DFT results

When Ta((CH3)3CN)(HN(CH3)2)(N(CH3)2)2(NH) adsorbed on N-terminated ε-TaN(10-11) is calculated with rev-vdW-DF2, the d_min(Ta–N), adsorbate Ta to surface N is 2.26 Å, the shortest bond from adsorbate Ta to surface Ta is 2.98 Å, the d_min(N–Ta), adsorbate N to surface Ta is 2.18 Å, the d_min(H–Ta), adsorbate H to surface Ta is 2.25 Å, the C–C bond distance in the adsorbate is 1.54 Å and the longest Ta-N bond length in the adsorbate is 2.42 Å.